One H2O molecule in amorphous phase of GeSe₂ (at one cell's bottleneck, in a ring of 10 Ge and 10 Se atoms, centred 2.46 Å from the nearest atom of the undisturbed glass, closest contact H to Se 2.33 Å) was studied in PBE0-D3(BJ) on r2SCAN+rVV10 geometries (remark: not checked against measurements; a learned potential made the glass; one of the path's saddles is unconfirmed, so the barrier may be too low), where its percolation barrier for permeation through the glass, measured from the free gas equals -0.06 eV and its E_a for diffusion (highest transition state on the easiest route through the glass vs. the most stable site) equals 0.57 eV.
One Kr atom in amorphous phase of GeS₂ (single-cell bottleneck, center-to-nearest-atom distance 2.32 Å in the pristine glass, closest approach 3.10 Å between Kr and S) was studied in rev-vdW-DF2 on r2SCAN+rVV10 geometries (remark: not checked against measurements; a learned potential made the glass), where its percolation barrier for permeation through the glass, measured from the free gas equals 0.65 eV and its E_a for diffusion (highest transition state on the easiest route through the glass vs. the most stable site) equals 0.99 eV.